Simulation summary

Q: What does r2SCAN ΔSCF on r2SCAN+rVV10 geometries give for a surface O atom (bonded to 2 Hf, and to Al of the adsorbate; 0.2 Å below the adsorbate-free surface's top heavy atom) beside intact adsorbed AlCl3 on fluorinated monoclinic HfO2(001), with 7.6 bridging F per nm² (coverage 0.95 per nm²) (remark: its lab check passed, but had no case like this; one of several forms of this termination; the surface is metastable, as it has a lower form)?
A: The O 1s binding energy (referenced to the vacuum level of the adsorbate-free surface, calibrated to one measured line) is 536.83 eV, the O 1s chemical shift referenced to the substrate's own O 1s line is 0.39 eV, the ΔBE_initial(O 1s) vs. substrate peak is -0.14 eV and the relaxation contribution to the O 1s chemical shift with respect to the substrate peak is 0.53 eV.